Calculated properties

At the DFT-PBEsol level, Y2ZnSnN4 (space group Pm, no. 6) shows a mass per unit volume of 5.579 g/cc, a mean NN distance of 2.124 angstrom, a lattice constant a of 4.742 angstrom, a unit-cell parameter b of 3.724 angstrom, a unit cell dimension c of 7.044 angstrom and an angle between the a and c axes of the conventional cell of 90.94 °.
According to DFT-HSE06, MgRhZn (space group I4mm, no. 107) (remark: doubtful: it includes the strain energy of another functional's geometry) has a ΔH_f of -0.53 eV per atom.
At the TPSS level, TiWCu2Ge4 (space group P4mm, no. 99) (remark: doubtful: it includes the strain energy of another functional's geometry) shows a ΔH_f of -0.14 eV per atom.
At the DFT-r2SCAN level, Ti4AuC2S (space group P-6m2, no. 187) shows a mass per unit volume of 7.000 g/cc, a mean NN distance of 2.269 angstrom, a lattice constant a of 3.135 angstrom, a unit cell dimension c of 12.39 angstrom and an average nearest-neighbor distance at the 3-coordinate Ti site of 2.139 angstrom.